Simulation summary

When MgGeP2 [I-42d] (+3% biaxial strain in the (001) plane) is calculated with DFT-HSE06, the volume is 22 Å³ per atom.
When Ir2Pt7 [P-31m] is calculated with DFT-PBEsol, the formation energy is 0.0 eV per atom.
When Sc3PtZn2 [P-3m1] is calculated with DFT-r2SCAN, the formation energy is -0.8 eV per atom.
When Cs2NaSbClF5 [I4mm, No. 107] is calculated with DFT-r2SCAN, the mean electron effective mass is 3.19 electron masses.
We ran r2SCAN50 on Hf3PtS2Se6 [P2/m] (+1% uniaxial strain along [010], other dimensions held) and found that its calculated smallest direct gap is 3.209 eV.
When RuAuNi4Si6 [Pmm2] is calculated with DFT-PBEsol, the formation energy is -0.4 eV per atom.
When C2N2Se3 [Pnma] (on the lattice of C2N2S3) is calculated with r2SCAN+D3(BJ), the calculated band gap is 2.0 eV.
We ran DFT-PBEsol on NaCl-type ytterbium arsenide and found that its density is 9.170 g/cm³. Experimentally, it has a density of 8520 kg/m³ (NaCl structure, single crystal, X-ray lattice constants).
We ran DFT-PBEsol on Cs2Ca2PAs [P4mm, No. 99] (with the lattice vectors of Cs2Sr2PAs) and found that its shear modulus (Hill average) is 9.18 GPa, its Young's modulus (Hill average) is 22.41 GPa, its elastic constant C11 is 36.07 GPa, its elastic constant C12 is -1.08 GPa and its elastic constant C13 is 7.43 GPa.
We ran r2SCAN+rVV10 on MgMnCuPt [F-43m, No. 216] (remark: not the ground state) and found that its volume is 15 Å³ per atom.
When CoNiCu4Al4 [Cm, No. 8] is calculated with DFT-r2SCAN, the volume is 13 Å³ per atom.
When Cd2As3I [C2/c, No. 15] is calculated with DFT-PBEsol, the mean electron effective mass is 0.24 electron masses.